First-principles data

Q: What does PBE give for a (10-10)-oriented NiAs-type CrSb surface (thickness t = 6.8 Å)?
A: The vacuum work function is 4.78 eV.

Task: estimate the LAK result for a (100)-oriented GeSiO4 surface (P21) (thickness t = 4.3 Å).
Answer: conduction band minimum below the vacuum level 3.89 eV

Task: estimate the LDA result for a (11-20)-oriented CrNaSSe surface (R3m) (thickness t = 7.4 Å).
Answer: magnetic moment 0.75 μB per atom

Q: What does PBEsol give for Ga2Al4AsP2Sb3 (Pm)?
A: The bulk modulus B0 is 64 GPa.

Q: What does PBEsol give for Bi at the Ge position (site 1 of 2) in Si3CGe2 (P3m1) (1 in every 8 substituted)?
A: The lattice parameter along the a axis is 3.680 Å, the length of lattice vector c is 9.149 Å, the average distance from the dopant site to its 4 nearest neighbors is 2.576 Å and the ΔV_atom/V_atom is 3.426 %.

Task: estimate the PBE result for PdSn (Pnma).
Answer: enthalpy of formation -0.52 eV/atom

Q: What does r²SCAN give for a (101)-oriented SnSi2 surface (I41/amd) (4.0 Å film with H-terminated surfaces)?
A: The IP is 4.85 eV.

Task: estimate the PBEsol result for Ge substituting for Si in CaAl2Si2 (P-3m1) (1 in 12).
Answer: DOS near EF (about ±0.4 eV) 0.149 states/eV per atom

Q: What does PBE+D3 give for C substituting for N (next to 1 Ge and 3 Zn) in ZnGeN2 (R3m) (under -0.8% of biaxial strain in the (0001) plane (on the ordered crystal's own axes), 1 in 14) (remark: doubtful: the moment doesn't fit the electron count, so bands are partly filled on this k-mesh)?
A: The total spin moment ms of the cell is 0.693 Bohr magnetons and the maximum site-projected spin moment is 0.199 Bohr magnetons.

Task: estimate the PBEsol result for Zn2HfSnO6 (P21/c).
Answer: shortest nearest-neighbor distance 2.001 Å

Q: What does PBE give for the (100) surface of BaAg2As2 (I4/mmm) (4.5 Å film) (remark: doubtful)?
A: The DOS near EF (about ±0.2 eV) is 0.236 states/eV per atom.

Task: estimate the PBEsol result for a (11-20)-oriented Si3Ge2Sn surface (P3m1) (6.0 Å film with H-terminated surfaces).
Answer: conduction band minimum below the vacuum level 3.38 eV